First-principles data

a-Hf0.6Sc0.4O1.8 in contact with 4H-SiC
functional: dielectric-dependent PBE0
remark: a learned potential made the glass
calculated insulator gap: 6.074 eV

a-Zr0.6Hf0.4O2 in contact with GaP
functional: dielectric-dependent PBE0
remark: a learned potential made the glass; this method failed its lab check
calculated insulator gap: 5.634 eV

a-Ta0.9Zn0.1O2.35 in contact with 4H-SiC
functional: dielectric-dependent PBE0
remark: a learned potential made the glass
calculated insulator gap: 5.492 eV

a-Zr0.6Sm0.4O1.8 in contact with 4H-SiC
functional: dielectric-dependent PBE0
remark: a learned potential made the glass; 4f levels left out
calculated insulator gap: 5.752 eV

a-P0.7Si0.3O2.01N0.22 in contact with GaN
functional: dielectric-dependent PBE0
remark: a learned potential made the glass
calculated insulator gap: 8.864 eV

a-Ti0.9La0.1O1.95 in contact with GaN
functional: dielectric-dependent PBE0
remark: a learned potential made the glass
calculated insulator gap: 4.751 eV

a-Y0.9Nb0.1O1.6 in contact with WSe2 monolayer
functional: dielectric-dependent PBE0
remark: a learned potential made the glass; this method failed its lab check
calculated insulator gap: 5.697 eV

a-Al0.9B0.1O1.29N0.14 in contact with GaN
functional: dielectric-dependent PBE0
remark: a learned potential made the glass
calculated insulator gap: 6.759 eV

a-Zr0.9Ti0.1O2 in contact with Ge7Sn
functional: dielectric-dependent PBE0
remark: a learned potential made the glass; this method failed its lab check
calculated insulator gap: 5.526 eV

a-Si0.8Ge0.2O2 in contact with 4H-SiC
functional: dielectric-dependent PBE0
remark: a learned potential made the glass
calculated insulator gap: 8.888 eV

amorphous Si0.8B0.2O1.9 on Si
functional: dielectric-dependent PBE0
remark: a learned potential made the glass; this method failed its lab check
calculated insulator gap: 10.119 eV

amorphous Er0.6Ga0.4O1.5 on GaN
functional: dielectric-dependent PBE0
remark: a learned potential made the glass; 4f levels left out
calculated insulator gap: 5.429 eV

a-Zr0.9Ti0.1O2 in contact with Si
functional: dielectric-dependent PBE0
remark: a learned potential made the glass; this method failed its lab check
calculated insulator gap: 5.526 eV

amorphous Hf0.8Al0.2O1.9 on GaSb
functional: dielectric-dependent PBE0
remark: a learned potential made the glass; this method failed its lab check
calculated insulator gap: 6.390 eV

a-GaO1.09N0.27 in contact with Ge
functional: dielectric-dependent PBE0
remark: a learned potential made the glass; this method failed its lab check
calculated insulator gap: 3.631 eV

a-TiO2 in contact with MoTe2 monolayer
functional: dielectric-dependent PBE0
remark: a learned potential made the glass; this method failed its lab check
calculated insulator gap: 4.661 eV